Computed values

According to DFT (r2SCAN), a scandium-for-calcium substitution (ScCa) in monoclinic CaFeO2Cl (C2/m) (1 in 6) (remark: not the ground state) has a net magnetic moment of the simulation cell (spin only) of 29 μ_B and a largest on-site spin moment of 3.904 μ_B.
According to DFT (r2SCAN), tetragonal Sc2Rh4Ag2B (I4/mmm) has a bulk elastic modulus of 170 GPa.
At the r2SCAN+SOC level, rhombohedral CuInSn (11-20) (R-3m) (4.5 Å film) (remark: doubtful: it includes the strain energy of another functional's geometry) shows an E_surf of 0.65 J/m^2.
At the DFT-PBEsol level, monoclinic Ru3CoNi2 (010) (Cm) (7.8 Å film) shows an E_surf of 3.07 J/m^2.
At the r2SCAN+rVV10 level, orthorhombic AgPS (100) (Pnma) (11.8 Å film) shows an electron affinity (EA) of 4.42 eV.
At the DFT (r2SCAN) level, a boron-for-nitrogen substitution (BN) (site 3 of 3) in orthorhombic Sc4HfN5 (Immm) (10% B) shows a DOS within ~0.4 eV of E_F of 0.193 states/eV per atom.
At the DFT (r2SCAN) level, monoclinic AgSnMnTe3 (P21/m) shows a net magnetic moment μ of 0.67 μ_B/atom.
According to r2SCAN+rVV10, monoclinic Rb2Te5 (001) (C2/m) (15.3 Å film) has an E_surf of 0.27 J/m^2.
According to MS1, tetragonal Ni4S (001) (P-421c) (7.5 Å film) has a DOS within ~0.2 eV of E_F of 1.211 states/eV per atom.
At the DFT-PBEsol level, monoclinic Ta2Co3Cu3 (010) (Cm) (7.2 Å film) shows a net magnetic moment μ of 0.13 μ_B/atom.
At the r2SCAN+D3(BJ) level, a sheet of In3GaSe3S (Pm) (1 layer) shows a cleaving energy of 0.26 J/m^2.
According to r2SCAN+rVV10, tetragonal Y3Ru2Ni (P4/mmm) has a computed bandgap of 0.00 eV.
At the DFT (LDA) level, monoclinic VNiGe (001) (P21/m) (13.4 Å film) shows a WF of 4.53 eV.
According to PET-OMat-S+D3(BJ) (machine-learned potential), tetragonal GaSi2P (I-42d) has a formation energy from the elements of -0.03 eV atom⁻¹.
At the r2SCAN+D3(BJ)+SOC level, a sheet of PbMnBr4 (P2/m) (1 layer) shows a largest on-site spin moment of 4.535 μ_B and a largest single-atom μ_orb (magnitude) of 0.006 μ_B.
According to DFT-PBEsol, a neutral oxygen interstitial (O(i)) in tetragonal La4Pt (I4/m) (25-atom cell) has a DOS within ~0.4 eV of E_F of 1.212 states/eV per atom.
At the SevenNet-l3i5 (machine-learned potential) level, a zinc-for-germanium substitution (ZnGe) (6-fold site) in post-titanite CaGe2O5 (1 in 8) shows an energy of substitution of 4.21 eV.
At the SOGGA level, orthorhombic W2MoCo3 (110) (Pmm2) (6.4 Å film) (remark: doubtful: it includes the strain energy of another functional's geometry) shows an E_surf of 3.02 J/m^2.
According to r2SCAN+SOC, the (100) surface of Cs2ZnSnTe4 (I-42m) (13.5 Å film) has an ionization energy of 5.13 eV.
At the MACE-MPA-0 (machine-learned potential) level, trigonal BaHfAs2O8 (P-3) shows a shear modulus (VRH average) of 19.68 GPa, a Hill-averaged Young's modulus of 49.83 GPa, an elastic modulus C11 of 66.85 GPa, an elastic modulus C12 of 6.85 GPa, an elastic modulus C13 of 30.55 GPa and an elastic modulus C33 of 51.11 GPa.
At the DFT (r2SCAN) level, rhombohedral La8SnBi4Te3 (R-3m) shows a DOS within ~0.4 eV of E_F of 0.335 states/eV per atom.
According to DFT-PBEsol, Fe4Co4Ni5 (I4/m) has a DOS within ~0.4 eV of E_F of 0.947 states/eV per atom, a spin polarization near the Fermi level of -53.16 % and a largest on-site spin moment of 2.678 μ_B.
According to DFT (LDA), rhombohedral TaCoNiSi3 (R3m) (remark: doubtful: the average over energy may be far from the value at the Fermi level itself, and can even change the other way) has a DOS within ~0.4 eV of E_F of 0.273 states/eV per atom.
At the DFT (LDA) level, orthorhombic MgHg2Te3 (100) (Cmc21) (13.7 Å film) shows a computed min. direct gap of 1.080 eV.